Simulation summary

compound, system, method, remark, result
hydrogen-terminated silicon (111) with one Si-H bond per top-layer atom, "etch step (*Si)3SiH + I(g) → (*Si)3Si• + HI(g) (I• taking H), 1.15 nm² supercell", HSE06-D3(BJ)//r2SCAN+rVV10 with a ωB97M-V cluster correction, r2SCAN+rVV10 missed its lab check on barriers; semilocal DFT tends to lower or remove radicals' barriers; the product is barely a minimum; the saddle may be that of another motion, reverse activation energy relative to the adsorbed products 0.04 eV
regular Al-O bond near the interface of a-Al2O3 deposited on bixbyite In2O3(001), "0.4 Å into the amorphous Al2O3 from interface 1, total charge 0, reaction: Al-O + H2O → Al-OH + H-O", HISS, one path at one site in one model; the bonds that change differ from those named; an end point may not be fully relaxed; not checked against measurements, reverse activation energy 0.90 eV
an O vacancy near the interface of amorphous HfO2 on amorphous SiO2, "5.5 Å into the amorphous HfO2 from interface 1, total charge +2, reaction: H in the O vacancy + H on a nearby anion → the vacancy + H2", DFT-r2SCAN, one path at one site in one model; the products have a lower arrangement; not checked against measurements, reverse activation energy 0.30 eV; reaction energy 0.64 eV
an O vacancy near the interface of amorphous HfO2 on amorphous InGaZnO4, "5.6 Å into the amorphous HfO2 from interface 2, total charge +2, reaction: H in the O vacancy + H on a nearby anion → the vacancy + H2", DFT-HSE06, "one path at one site in one model; the H2 is bound to the site; an end point may not be fully relaxed; may include a change elsewhere in the stack; more than one step, with one saddle converged; the path dips below its end; not checked against measurements", reverse activation energy 0.70 eV
As_2O≡Ga• near Al2O3 on cation-terminated In0.5Ga0.5As(001), "0.5 Å into the In0.5Ga0.5As from interface 2, the lower cation-terminated (001) face of In0.5Ga0.5As against Al2O3, total charge 0, reaction: Ga• + H2 → Ga-H + H", RPBE, "one path at one site in one model; the released atom ends up bonded, not free; the end is hardly a minimum; no saddle lies above both ends; not checked against measurements", reverse activation energy 0.00 eV
bare Pd(111) surface, "etch step CCl4(g) → CCl3 (on 2 Pd) + Cl (on 3 Pd), where the CCl3 is held only through its Cl, with no bond from its C to the surface (CCl4 breaking its C-Cl bond), surface unit cell of 1.05 nm²", RPBE//r2SCAN+rVV10, not checked against measurements; a barrierless path may exist; a far lower form of the product probably exists; its electronic state is in doubt, reverse activation energy 0.11 eV
Si0.5Ge0.5(100)-2×1 with one H saturating the dangling bond of each dimer atom, "etch step (*Ge)(*GeH)(*Si)SiF + HF(g) + H2O(g) → (*GeH)(*Si)SiF2 + *GeH + H2O(g) (HF breaking the Si-Ge back bond, with H2O as the proton's relay), attack on the 2.39 Å bond of Si, initial distances to F, Si, Ge and Ge of 1.61, 2.36, 2.39 and 2.46 Å respectively, 1.22 nm² slab cell", HSE06-D3(BJ)//r2SCAN+rVV10 with a ωB97M-V cluster correction, r2SCAN+rVV10 missed its lab check on barriers; a higher saddle may lie on the way; one random arrangement of the alloy; the saddle covers only a later part of the step; the saddle covers only part of the step, reverse activation energy relative to the adsorbed products 1.44 eV
O vacancy near the amorphous SiO2/amorphous InGaZnO4 interface (model 2), "0.4 Å into the amorphous SiO2 from interface 1, total charge +1, reaction: H in the O vacancy → the vacancy + H on a nearby anion", DFT-HSE06, "one path at one site in one model; an end point may not be fully relaxed; may include a change elsewhere in the stack; more than one step, with one saddle converged; the products have a lower arrangement; not checked against measurements", reverse activation energy 0.21 eV
N dangling bond (backed by two Si) near the interface of nitrided SiO2 on Si0.75Ge0.25(110) strained to Si, "0.3 Å into the amorphous SiO2 from interface 2, total charge +1, reaction: N-H + H in a bond of the channel → bare N + H2", DFT-HSE06, "one path at one site in one model; the atom ends bonded to another, not bare; a route with other bond changes is lower; not checked against measurements", reverse activation energy 1.80 eV
"near-interface regular oxygen atom, a-Al2O3 on a-InGaZnO4", "1.4 Å into the amorphous Al2O3 from interface 2, total charge +1, reaction: among the atoms of O-H, a step that breaks In-O, In-O, In-O, Zn-O, O-Al, O-H, Al-O and Al-O and forms In-O, In-O, In-O, O-Al, O-Al and O-H", HISS, one path at one site in one model; a more direct path may be much lower; may include a change elsewhere in the stack; the products have a lower arrangement; not checked against measurements, reverse activation energy 1.19 eV
amorphous HfO2 surface bearing 6.7 OH groups per nm², "reaction O-H* + ZrCp(NMe2)3 → O-Zr(C5H5)(NMe2)2* + HNMe2 (first ligand exchange), surface cell area 1.19 nm²", ωB97M-V//r2SCAN+rVV10, r2SCAN+rVV10 missed its lab check on barriers; a barrierless path may exist; one patch of a glass that a learned potential made; other bonds change too, "reverse activation energy from the adsorbed products 0.77 eV; energetic span of the reaction path, desorption included (largest rise from any state to a later one) 0.69 eV"
O vacancy near the interface of nitrided SiO2 on Si(001), "0.2 Å into the amorphous SiO2 from interface 1, total charge 0, reaction: Si-Si + H2 → Si-H + H-Si", HISS, "one path at one site in one model; an end point may not be fully relaxed; more than one step, with one saddle converged; not checked against measurements", reverse activation energy 2.14 eV